{"formula": "amorphous 1:4:1 indium-gallium-zinc oxide", "case": "O atom (neighbours Ga at 1.86 Å (which has 4 O), Ga at 1.94 Å (4 O), Zn at 2.07 Å (5 O), In at 2.35 Å (6 O); 3.4 Å from the defect) at an O vacancy holding one H (charge -1; as H on metal; the missing O was bonded to 1 In and 2 Ga; nearest metals In at 1.8 Å, Ga at 1.8 Å, Ga at 2.4 Å, Ga at 3.2 Å and Ga at 3.3 Å)", "xc": "r2SCAN meta-GGA", "remark": "such values missed their lab check; a learned potential made the glass; metals trap two of the electrons, and in HSE06 such forms are almost never as stable as charge +1", "C_Q(¹⁷O) [MHz]": 2.90, "EFG asymmetry parameter η": 0.45}
{"formula": "the reaction SiH2I2* → SiHI2* + H* on Ni-terminated δ-Ni2Si(100) (axes b < a < c) precovered with 5.7 CO per nm²", "case": "1.05 nm² cell", "xc": "harmonic transition-state theory on optB88-vdW//rev-vdW-DF2", "remark": "the same calculation in rev-vdW-DF2 missed its lab check on clean surfaces' barriers; the layer rearranges into a higher form than its reference, and a lower one may exist; no saddle was found on the path", "300 °C reverse rate constant per site at unit coverages, log10(k/s⁻¹)": 11.3, "log10 of the reactive sticking coefficient at 300 °C, neglecting site blocking by the layer": 0.0}
{"formula": "tetragonal NbAl3", "sg": "I4/mmm", "case": "vacancy-mediated Ta diffusion, substituting for Al, as a complex with a vacant Al site", "xc": "PBEsol on r2SCAN geometries", "remark": "not checked against measurements", "E_b(solute–vacancy), with E_b > 0 for attraction [eV]": 0.41}
{"formula": "cubic perovskite SrTiO3", "case": "Pd_Sr defect", "xc": "DD-RSH-CAM", "remark": "less sure for a partly filled d or f shell", "trap level E_t − E_v (0/-) [eV]": 3.00, "trap depth E_c − E_t (0/-) [eV]": 1.27, "trap level E_t − E_v (-/2-) [eV]": 3.77, "trap depth E_c − E_t (-/2-) [eV]": 0.50}
{"formula": "zinc-blende ZnS", "sg": "F-43m", "case": "Na on Zn's site next to a vacancy of Zn, in its lowest form at each charge", "xc": "HSE06 hybrid DFT", "remark": "not checked against measurements", "defect relaxation volume in charge state -1 at E_F = E_VBM [Å3]": 4.8, "relaxation volume of the defect with charge -1, electron chemical potential at the CBM [Å3]": -5.3, "minimum dE_f/dε over defect orientations for biaxial tensile strain in the (001) plane, q = -1, E_F at the VBM [meV/%]": -67, "largest (most positive) strain derivative of the formation energy among defect orientations, (001) biaxial tension, charge state -1, Fermi level at the valence band maximum [meV/%]": 79, "dE_f/dε for uniaxial stress ∥ [110] (ε > 0 in tension, q = -1, E_F = E_VBM, min. over orientations) [meV/%]": -40, "strain coefficient of the formation energy (tension positive) for uniaxial loading along [110] with free lateral relaxation, most positive over orientations, charge -1, Fermi level at E_V [meV/%]": 87}
{"formula": "orthorhombic YF3", "case": "Br_F defect, 4c site, 3 Y and 8 F neighbors at an average distance of 2.63 Å", "xc": "r2SCAN meta-GGA", "d_NN(Br–F) at q = +4 [Å]": 1.83, "off-center displacement of Br (charge state +4) [Å]": 1.24, "d_NN(Br–F) at q = +2 [Å]": 1.96, "off-center displacement of Br (charge state +2) [Å]": 0.63, "d_NN(Br–Y) at q = -3 [Å]": 2.67, "off-center displacement of Br (charge state -3) [Å]": 0.31}
{"formula": "cubic GaAs", "case": "B_Ga–Ga_As complex, charge +1, spin 1/2, about Cs symmetry, nucleus: As with 4 Ga at 2.45 to 2.48 Å, 3.79 Å from the atom with the most spin, mean of 2 alike", "xc": "PBEsol on HSE06 geometries", "remark": "probably depends on the cell's size; the isotropic part lacks core polarization; in a test radical the isotropic part was over 25% off the all-electron value", "Fermi contact hyperfine constant of ⁷⁵As [MHz]": 26.8, "axial component T of the As-75 hyperfine tensor (A∥ = a_iso + 2T) [MHz]": 10.9}
{"formula": "Mo(110) with one threefold-site O atom per two top-layer Mo atoms (2×1 periodicity)", "case": "O atom (in ClMoO2; bonded to Mo, and to Mo of the surface) of the adsorbed product of the step MoO2Cl2 → MoO2Cl* + Cl*, adsorbed at an areal density of 0.89/nm²", "xc": "PBEsol ΔSCF on r2SCAN+rVV10 geometries", "remark": "not checked against measurements; the product may have lower forms", "O 1s binding energy shift relative to O bonded to Mo in gas-phase MoO2Cl2 (work function of the adsorbate-free surface added) [eV]": -2.96}
{"formula": "β-Si3N4", "case": "C_Si–Ge_Si complex, spin state with total moment 1 μB for defect charge -1 and 0 μB for defect charge -2", "xc": "HSE06 hybrid DFT", "remark": "such barriers missed their lab check, and real ones can be far lower", "classical electron capture barrier at charge -1 from the configuration coordinate diagram [eV]": 0.02, "Marcus activation energy for electron capture by the defect in charge state -1 [eV]": 0.00, "activation barrier for capture of a hole at charge -2, Marcus model [eV]": 1.00}
{"formula": "aqueous-phase scission of the Si-O linkage by F⁻ in the Si(CH3)F2-OSiH3 cluster representing a low-κ organosilicate dielectric", "case": "3 additional explicit H₂O, etchant at 1 mol L⁻¹, associative reaction path", "xc": "LC-ωPBE-D3(BJ)/SMD//B3LYP-D4", "remark": "this method missed its lab check; the change with temperature is unreliable; rough, as its top isn't a saddle", "per-bond log10 TST rate (rate in s⁻¹) for 1 M etchant at T = 80 °C": -1.4}
{"formula": "cubic SiC (3C, F-43m) with 3.7% of the carbon atoms replaced by indium (1.8×10²¹ cm⁻³)", "case": "periodic charge-neutral doping, pristine r2SCAN lattice constants, SOC not included", "xc": "HSE06 on r2SCAN geometries", "remark": "not checked against measurements; dopant states pin the Fermi level, so the carrier count is an estimate", "M_rms·V_cell for dopant scattering of electrons (q = 0.96 Å⁻¹, states 0.89 eV from E_c) [eV Å³]": 140}
{"formula": "gaseous CH2=CHCN", "case": "name: acrylonitrile", "xc": "binary-encounter-Bethe (BEB) theory on G0W0 levels//ωB97X-D3(BJ)", "remark": "not checked against measurements", "total EI cross section (100 eV) [Å²]": 7.82, "total EI cross section (200 eV) [Å²]": 6.33, "total EI cross section (500 eV) [Å²]": 3.77, "total EI cross section (1000 eV) [Å²]": 2.30}
{"formula": "argutite (GeO2)", "case": "Al_Ge–Ga_Ge complex, charge 0, spin 1, about Cs symmetry, nucleus: O with 3 Ge at 1.89 to 1.90 Å, 4.91 Å from the atom with the most spin, mean of 2 alike", "xc": "DD-PBE0 on HSE06 geometries", "¹⁷O hyperfine coupling (A_xx + A_yy + A_zz)/3 [MHz]": -2.08, "¹⁷O anisotropic HFCC A_aniso (A∥ = A_iso + 2A_aniso) [MHz]": -2.84, "¹⁷O NQCC [MHz]": 7.71, "local spin population from Voronoi analysis [electrons]": 0.029}
{"formula": "cubic TaC", "sg": "Fm-3m", "case": "helium trapped by the carbon vacancy, He with 3 Ta and 3 C neighbors", "xc": "r2SCAN meta-GGA", "d_min(He-Ta) [Å]": 2.09, "d_min(He-C) [Å]": 2.48, "He–vacancy distance (vacancy on the nearest ideal C site) [Å]": 0.86}
{"formula": "H-terminated Ge(100)-(2×1) (one H per dimer atom)", "case": "etch step (*Ge)2Ge(OH)2 + H2O(g) → (*Ge)Ge(OH)3 + *GeH (H2O breaking the Ge-Ge back bond; once the site has reacted with 1 H2O), 1.28 nm² surface cell", "xc": "transition-state theory on RPBE//r2SCAN+rVV10", "remark": "r2SCAN+rVV10 missed its lab check on barriers", "log10 of the reaction rate per free site in s⁻¹ from the gas phase at 1 Torr and 25 °C": -20.1, "log10 of the reaction rate per free site in s⁻¹ from the gas phase at 1 Torr and 250 °C": -10.3, "log10 of the reaction rate per free site in s⁻¹ from the gas phase at 1 Torr and 600 °C": -4.9, "log10 k (k in s⁻¹, reaction from the adsorbed state, 25 °C)": -12.2}
{"formula": "reaction of Pt(CH2CHCH2)2 with CH3SH to form Pt(CH2CHCH2)(CH3S) and CH3CHCH2 in the gas phase", "xc": "ωB97M-V//ωB97X-D3(BJ)", "remark": "this method missed its lab check on activation energies", "298 K activation enthalpy for the singlet channel measured from the separated-reactant asymptote [kJ mol⁻¹]": 14.5}
{"formula": "(Mg, Si) co-doped layered hexagonal AlN with 16.7% Mg and 16.7% Si on the cation sites, layers held flat", "case": "in-plane cell vectors of the wurtzite phase's (0001) plane scaled by +2% biaxial strain, one special quasi-random Al32Mg8Si8N48 cell", "xc": "r2SCAN meta-GGA", "remark": "not checked against measurements", "cell parameter a [Å]": 3.183, "cell length c [Å]": 4.326}
{"formula": "a-Ga-Zn-O (cation ratio Ga:Zn = 2:1)", "case": "O atom (bonded to 2 Ga and 1 Zn at 1.81 to 1.95 Å) (the higher in coupling of 2 such), no defects, quench #7", "xc": "r2SCAN meta-GGA", "remark": "such values missed their lab check; a learned potential made the glass", "C_Q(¹⁷O) [MHz]": 5.52, "EFG asymmetry parameter η": 0.52}
{"formula": "single O atom inserted into amorphous Ti60Ni40", "case": "single model cell, deepest site, distances to Ti of 2.09, 2.09, 2.12, 2.13, 2.14, 2.17 Å", "xc": "r2SCAN meta-GGA", "remark": "a learned potential made the glass", "wavenumber of the lowest of three localised oxygen modes in a rigid host [1/cm]": 381, "middle of the three O normal-mode frequencies in a rigid host [1/cm]": 407, "highest of the three local vibrational mode (LVM) frequencies of O in the frozen host [1/cm]": 440}
{"formula": "reaction Al(dmap)* → Al* + dmap* on Al-terminated NiAl(100)", "case": "dmap: 1-dimethylamino-2-propoxide", "xc": "RPBE//rev-vdW-DF2", "remark": "DFT didn't follow the whole path", "transition-state energy relative to the adsorbed reactant [eV]": 1.23}
{"formula": "(110)-oriented silicon with hydrogen surface termination outside the reaction site", "case": "band of the bend of SiH bonded to three Si (4 modes per cell) at the reacting site after the step Br* + H* → HBr(g) (at two bonded surface atoms (Ge-Br and Ge-H)), cell area 1.3 nm²", "xc": "r2SCAN+rVV10", "remark": "the product may have lower forms", "harmonic wavenumber of the lowest mode in the band [1/cm]": 618, "highest harmonic frequency in the band [1/cm]": 635}
{"formula": "a shorted capacitor of polar (Pca21) HfO2 (001) between W(110) electrodes", "case": "8 cation planes thick, bcc W strained to fit the film, abrupt single-domain model, polarization counted from cubic fluorite, with 1 O added for each outermost cation at its top interface, polarized away from the top interface, planes counted from the interface that the polarization points away from", "xc": "r2SCAN+rVV10", "remark": "not checked against measurements", "LDOS at E_F (cation plane 7) [per eV per cation]": 0.0090, "LDOS at E_F (cation plane 8) [per eV per cation]": 0.25}
{"formula": "the reaction MoBr4(g) + NH3(g) → MoN(s) + 1/2 Br2(g) + 3 HBr(g)", "xc": "r2SCAN+rVV10//rev-vdW-DF2", "remark": "this method missed its lab check, putting depositions too far uphill", "ΔE_elec of reaction [eV]": 1.57, "Gibbs free energy of reaction at 200 °C and 1 bar partial pressure of each gas [eV]": 0.54, "Gibbs free energy of reaction at 300 °C and 1 bar partial pressure of each gas [eV]": 0.40, "Gibbs free energy of reaction at 400 °C and 1 bar partial pressure of each gas [eV]": 0.25}
{"formula": "BP (F-43m) with S on 1.56% of the P sites (6.7×10²⁰ cm⁻³)", "case": "periodic array of neutral dopants, at the undoped r2SCAN lattice, no spin-orbit coupling", "xc": "TASK on r2SCAN geometries", "remark": "not checked against measurements", "number of free electrons per dopant atom": 1}